Calculated properties

| Crystal | Space group | Case | Functional | Remark | Result |
|---|---|---|---|---|---|
| diffusion of Sc along the (10-11)[1-210] symmetric tilt GB in hcp Ru | - | - | RPBE | the same calculation in r2SCAN missed its lab check | energy of the substitutional Sc above the most stable state of Sc there 0.00 eV; energy of the pair of substitutional Sc and a vacancy on Ru sites above the most stable state of Sc there 1.47 eV |
| bare Si(100), with buckled dimers (p(2×2)) | - | surface Si atom (bonded to 3 Si, and to Si of the adsorbate; 0.4 Å below the adsorbate-free surface's top heavy atom) beside reacted SiH2(NEt2)2 (split into C4H12NSi (on Si) and C4H10N (on Si)), coverage 0.42 per nm² | HSE06 ΔSCF on r2SCAN+rVV10 geometries | its lab check passed, but had no case like this; other products may be lower | core-level Si 2p3/2 binding energy (from the vacuum level of the adsorbate-free surface, calibrated to one measured line) 104.43 eV; core-level Si 2p3/2 binding-energy shift (relative to the substrate's own line) 0.13 eV |
| amorphous Ga-Zn oxide (Ga:Zn = 1:2) | - | Zn atom (bonded to 4 O; 3.21 Å from the defect) at an O vacancy holding one H (charge +1; as H on metal; the missing O was bonded to 2 Ga and 1 Zn; nearest metals Zn at 1.9 Å, Ga at 2.0 Å, Ga at 2.4 Å, Zn at 3.2 Å and Ga at 3.3 Å) | r²SCAN | not checked against measurements; a learned potential made the glass; without the cell's charged background, about 0.2 eV higher per unit of positive charge; with the core hole its sign may differ | initial-state Zn 1s binding-energy shift (relative to its element's mean in the defect-free film) 0.03 eV; initial-state Zn 1s binding-energy shift (relative to the same atom without the defect) 0.16 eV |
| the reaction Si2H6* → SiH3SiH2* + H* on Ir(111) precovered with 2.5 Me-amd per nm² | - | 1.61 nm² cell, Me-amd: N,N'-dimethylacetamidinate | harmonic transition-state theory on r2SCAN+rVV10//rev-vdW-DF2 | the same calculation in rev-vdW-DF2 missed its lab check on clean surfaces' barriers; it may split as it lands; the saddle is mainly another motion than the bond's breaking; further bonds break past the saddle | log10 of the forward rate constant in s⁻¹ (200 °C) 9.5; log10 of the forward rate constant in s⁻¹ (300 °C) 9.8; log10 of the forward rate constant in s⁻¹ (400 °C) 10.0 |
| alpha-Al2O3 | R-3c | Mo on Al's site, charge +1, spin 1, about C1 symmetry, nucleus: Mo with 6 O at 1.94 to 2.05 Å, part of the defect and with the most spin | PBEsol on HSE06 geometries | transition-metal guests' couplings missed their lab check; the orbital term is left out, and may be large | isotropic ⁹⁵Mo hyperfine coupling a 64.0 MHz; axial ⁹⁵Mo hyperfine coupling b (A∥ = a + 2b) -13.0 MHz |
| ordered Hf$_{0.5}$Zr$_{0.5}$O$_2$ | Pc, No. 7 | complex of an oxygen vacancy and an oxygen vacancy, Hf2Zr1-coordinated O site (⟨d⟩ 2.11 Å) and Hf2Zr2-coordinated O site (⟨d⟩ 2.19 Å), net magnetization 1 μB at charge -1, 0 μB at charge -2, charge -1 in a metastable form | HSE06 | one charge is never the lowest (negative U); such energies were too low in their lab check | vertical photoionization energy (electron release from charge -2) 1.50 eV |
| clean Pt(111) | - | ordered monolayer of the carboxylic acid C8H8O2 (R-COOH → RCOO* + ½ H2, R = benzyl), 3.75 molecules/nm², 1 per cell | BEEF-vdW on rev-vdW-DF2 geometries | this kind of calculation missed its lab check; such changes were mostly too negative | change in work function on coating -1.51 eV |
| Si–O bond cleavage in Si(OH)$_3$-OSi(OH)$_2$F (a cluster model of SiO$_2$) by HF together with H$_3$O⁺ in aqueous solution | - | associative mechanism, not the lowest pathway located, 3 additional explicit waters, preformed etchant complex at 1 mol/L | r2SCAN-D4/SMD//B3LYP-D4 | this method missed its lab check | Gibbs energy barrier at 25 °C (largest rise from the reactants or any minimum reached first) 55.9 kJ/mol |
| amorphous Al$_2$O$_3$ film on amorphous InGaZnO$_4$ | - | In atom (bonded to 5 O at 2.04 to 2.43 Å; 3.5 Å from the defect's centre; 0.5 Å into the amorphous InGaZnO4 from the interface) at an O vacancy with added S (charge +6; 0.9 Å into the amorphous InGaZnO4 from the interface) in a stack | r2SCAN ΔSCF on HSE06 geometries | atoms' shifts narrowly missed their lab check; one small model of the interface; includes a wider rearrangement of the stack; an unsure alignment; atoms move off their sites | core-level In 3d binding-energy shift (relative to the mean line inside the amorphous InGaZnO4 without the defect) 1.27 eV |
| clean Ta(110) | - | surface Ta atom (bonded to 10 Ta, and to O of the adsorbate; level with the adsorbate-free surface's top heavy atom; one of 5 alike) beside reacted O3 (split into 3 × O (on Ta)), surface coverage 0.81 nm⁻² | r2SCAN on r2SCAN+rVV10 geometries | other products may be lower | Bader charge of Ta (ground state) 0.40 e; Bader charge of Ta (with the core hole, counting its charge) -0.27 e; range of the initial-state Ta 4f7/2 shifts over the like atoms (highest less lowest) 0.12 eV |
| amorphous Ga-Zn-O with Ga:Zn = 5:1 | - | Zn atom (bonded to 4 O; to 5 O without the defect; 3.85 Å from the defect) at an O vacancy holding two H (charge +2; as one H on metal and a hydroxyl; the missing O was bonded to 3 Ga; nearest metals Ga at 1.6 Å, Ga at 2.6 Å, Ga at 3.0 Å, Ga at 3.3 Å and Ga at 3.3 Å) | LAK on r2SCAN geometries | such values missed their lab check; a learned potential made the glass | quadrupole coupling C_Q of ⁶⁷Zn -11.7 MHz |
| ferroelectric orthorhombic HfO$_2$ | - | complex of substitutional lanthanum on the hafnium site and substitutional fluorine on the oxygen site, charge -1, spin 1/2, on the O site with 3 Hf at a mean 2.10 Å, about C1 symmetry, nucleus: Hf with 7 O at 2.06 to 2.22 Å, 3.36 Å from the atom with the most spin | PBEsol on HSE06 geometries | this charge is never the stable one; the electron may be partly the host's own | net spin on the atom (in its Voronoi cell) 0.024 electrons |
| gaseous MnMe2 | - | name: dimethylmanganese | binary-encounter-Bethe (BEB) theory on G0W0 levels//ωB97X-D3(BJ) | not checked against measurements | electron-impact ionization rate coefficient (Maxwellian electrons, kT = 2 eV) 4e-16 m³/s; electron-impact ionization rate coefficient (Maxwellian electrons, kT = 3 eV) 2.8e-15 m³/s; electron-impact ionization rate coefficient (Maxwellian electrons, kT = 5 eV) 1.7e-14 m³/s; electron-impact ionization rate coefficient (Maxwellian electrons, kT = 10 eV) 7.9e-14 m³/s |
| polar orthorhombic (Pca21) Hf0.5Zr0.5O2 with Al on 3.12% of the cation sites, Gd on 3.12% of the cation sites and compensating vacancies on 1.56% of the O sites | - | stress-free, one quasi-random Hf15Zr15AlGdO63 cell, lowest unconstrained path found for polarization reversal in 32 formula units | r2SCAN+rVV10 | not checked against measurements | switching barrier 25.2 meV per formula unit |
| amorphous In-Zn-O with In:Zn = 1:5 | - | Zn atom (bonded to 4 O at 1.93 to 2.01 Å), non-defective cell, melt-quench realization 5 | r²SCAN | such values missed their lab check; a learned potential made the glass | quadrupole coupling C_Q of ⁶⁷Zn -14.3 MHz; field-gradient asymmetry η 0.12 |
| amorphous In-Zn-O with In:Zn = 2:1 | - | O atom (of a hydroxyl; neighbours Zn at 1.93 Å (which has 4 O), Zn at 2.19 Å (5 O), In at 2.44 Å (6 O); H at 0.986 Å; 0.99 Å from the defect) at interstitial H (charge -1; as a hydroxyl; nearest metals Zn at 2.5 Å, Zn at 2.6 Å, In at 2.7 Å, In at 2.8 Å and In at 2.9 Å) | r²SCAN | not checked against measurements; a learned potential made the glass; metals trap two of the electrons, and in HSE06 such forms are almost never as stable as charge +1; includes a lasting rearrangement of the glass; without the cell's charged background, about 0.2 eV higher per unit of positive charge; with the core hole its sign may differ | initial-state O 1s binding-energy shift (relative to its element's mean in the defect-free film) -0.22 eV; initial-state O 1s binding-energy shift (relative to the same atom without the defect) -0.95 eV |
| amorphous indium gallium zinc oxide with an atomic ratio of In:Ga:Zn = 3:1:1 | - | O atom (neighbours In at 2.14 Å (which has 6 O), In at 2.20 Å (6 O), In at 2.20 Å (5 O), In at 2.24 Å (6 O)), defect-free, melt-quenched sample 6, broadened by 1 eV, energy scale aligned to the experimental peak of ZnO | r2SCAN with a full core hole | such values missed their lab check; a learned potential made the glass | onset of the O K-edge absorption (where the cross-section reaches 0.25 Mb) 531.87 eV; centroid of the O K-edge absorption (over 528 to 548 eV) 537.89 eV; peak energy of the O K-edge absorption (1st of 3 peaks) 533.6 eV; peak energy of the O K-edge absorption (2nd of 3 peaks) 536.3 eV; peak energy of the O K-edge absorption (3rd of 3 peaks) 538.6 eV |
| w-AlN with 12.5% of the cation sites occupied by Mg and 12.5% by Zr (dopants in every other c-plane only) | - | mechanically free, Al$_{36}$Mg$_6$Zr$_6$N$_{48}$ cell, homogeneous polarity inversion along the layered hexagonal pathway | r2SCAN+rVV10 | this method missed its lab check; real films switch at far lower fields | intrinsic coercive field from the path's steepest slope (forward) 22.9 MV/cm; intrinsic coercive field from the path's steepest slope (backward) 22.9 MV/cm |
| *MoO$_2$I$_2$ → *MoOI$_2$ + *O on C$_2$H$_5$*-precovered Mo(110), 3.6 C$_2$H$_5$* nm⁻² | - | 1.12 nm² of surface per periodic cell | harmonic transition-state theory on optB88-vdW//rev-vdW-DF2 | the same calculation in rev-vdW-DF2 missed its lab check on clean surfaces' barriers; the layer rearranges into a higher form than its reference, and a lower one may exist; may be too fast, as any rise to the separated fragments isn't counted | log10 of the forward rate constant in s⁻¹ (200 °C) 5.6; log10 of the forward rate constant in s⁻¹ (300 °C) 6.8; log10 of the forward rate constant in s⁻¹ (400 °C) 7.7; log10 of the reaction probability per collision from the gas (300 °C, if the layer doesn't block it) 0.0 |
| clean Ge(111)-(2×2) with adatoms | - | reaction PH2C(CH3)3(g) → PHC(CH3)3* + H* (dissociative adsorption; PHC(CH3)3 goes to the Ge rest atom and H to the Ge adatom) at an adatom and the nearest rest atom (bare Ge and bare Ge), cell cross-section 1.66 nm² parallel to the surface | transition-state theory on rev-vdW-DF2//r2SCAN+rVV10 | r2SCAN+rVV10 missed its lab check on barriers | log10 of the rate constant of crossing the barrier in s⁻¹ (from the adsorbed state, 300 °C) 9.7; log10 of the rate constant of crossing the barrier in s⁻¹ (from the adsorbed state, 400 °C) 10.2; log10 of the rate constant of crossing the barrier in s⁻¹ (from the adsorbed state, 500 °C) 10.5 |
| antipolar orthorhombic (Pbca) Hf0.5Zr0.5O2 with C on 3.12% of the anion sites and compensating vacancies on 3.12% of the O sites | - | stress-free, one quasi-random Hf16Zr16C2O60 cell | r2SCAN+rVV10 | not checked against measurements | shortest edge of the pseudocubic cell 5.044 Å; middle edge of the pseudocubic cell 5.090 Å; longest edge of the pseudocubic cell 5.218 Å |
| tetragonal rutile SnO$_2$ | - | complex of an oxygen vacancy and substitutional zinc on the tin site, Q = +1, S = 1/2, point group ~Cs | PBEsol on HSE06 geometries | - | net spin on all the O atoms 1.03 electrons; net spin on all the Sn atoms -0.03 electrons; net spin on all the Zn atoms -0.01 electrons |
| transformation of HCl plus TiF$_3$(NH$_2$) into NH$_3$ plus TiF$_3$Cl under aqueous conditions | - | solutes in molecular (undissociated) form, 1 M in pure water, implicit solvation only | LC-ωPBE-D3(BJ)/SMD//B3LYP-D4 | checked against only a few measurements | Gibbs energy of reaction at 25 °C -49.2 kJ/mol |
| cubic VC | Fm-3m, No. 225 | fluorine diffusing interstitially, at the energy minimum F displaces one C atom and sits on its lattice site | r2SCAN+rVV10 on rescaled r2SCAN geometries | not checked against measurements; run without spin, though r2SCAN would give the crystal moments; the small cell strains the saddle, raising its energy; a lower path may have been missed | migration barrier for diffusion in three dimensions (without zero-point energy) 4.16 eV; migration barrier for diffusion in three dimensions (with zero-point energy from r2SCAN) 4.17 eV |